DFT results

Q: What does r2SCAN+U give for Fe$_{9}$O$_{10}$ (iron oxide) (P$\bar{1}$, triclinic)?
A: The gain of the lowest order found, collinear or not, over the try's own is 5.0 meV per magnetic atom, the gain of a non-collinear order with the crystal held is 0.0 meV per magnetic atom, the gain of a non-collinear order over the lowest collinear one is 0.0 meV per magnetic atom, the gain of a non-coplanar order over the lowest flat or collinear one is 0.0 meV per magnetic atom, the lead of the lowest order, collinear or not, over parallel spins is 50 meV per magnetic atom and the magnetisation with spins free to turn is 0.00 T.